DFT results

Q: What does r²SCAN+rVV10 give for Ba/Nb co-doped tetragonal HfO2 (P42/nmc) with 6.25% Ba and 12.5% Nb on the cation sites (zero external stress, random alloy modelled by one Hf26Nb4Ba2O64 SQS) (remark: the tetragonal cell is distorted, and is tetragonal only on average; the cell is held, and may deform if free)?
A: The mean Born charge of niobium is 6.08 e, the mean Born charge of hafnium is 5.25 e, the mean Born charge of barium is 2.91 e and the mean Born charge of oxygen is -2.61 e.